Simulation summary

r²SCAN+rVV10//rev-vdW-DF2 predicts that cyclo[C(CH2CH3)CH2CHCHCHCH](ads) on Ru(10-15) (remark: the same calculation in rev-vdW-DF2 missed its lab check) has an E_f (vs. CH4(g), H2(g)) of 5.24 eV. optB88-vdW//rev-vdW-DF2 gives CCHCHC(C)O/Rh(211) (remark: the same calculation in rev-vdW-DF2 missed its lab check) a formation energy E_f with respect to gaseous CH4, H2O and H2 of 5.06 eV. HSE06 (relaxed in HSE06) predicts that a substitutional nitrogen impurity (N_O) in amorphous InGaZnO4 prepared by melt quenching at 3 K/ps (O site, original bond lengths Ga–O 1.85 Å, Zn–O 1.96 Å, In–O 2.16 and 2.38 Å, EF at the CBM, referenced to ½N2 and ½O2) (remark: a learned potential made the glass; not checked against measurements, and a related check on crystals missed; one site in one model) has a formation energy of the defect in the +1 charge state of 5.90 eV, a formation energy of the defect in the 0 charge state of 4.99 eV and a formation energy of the defect in the -1 charge state of 3.27 eV. r²SCAN+rVV10//rev-vdW-DF2 gives atomic oxygen adsorbed on molybdenum (110) with oxygen preadsorbed at 10.7 atoms/nm² (cell cross-section 1.12 nm^2) (remark: the same calculation in rev-vdW-DF2 missed its lab check on clean surfaces; the layer has a lower arrangement that the search missed) an E_f (vs. H2O(g), H2(g)) of -1.43 eV and a ΔE_ads relative to the clean surface (positive = weaker adsorption) of 0.48 eV. rev-vdW-DF2 predicts that CCH2CH2C adsorbed on Ir(211) precovered with 3.7 O per nm² (1.09 nm² cell) (remark: this method missed its lab check on clean surfaces) has an E_f (vs. CH4(g), H2(g)) of 3.16 eV and a ΔE_ads relative to the clean surface (positive = weaker adsorption) of 0.64 eV. optB88-vdW//rev-vdW-DF2 gives C2 adsorbed on C54-TiSi2(111) with Si termination (remark: the same calculation in rev-vdW-DF2 missed its lab check) an E_f (vs. CH4(g), H2(g)) of 3.59 eV.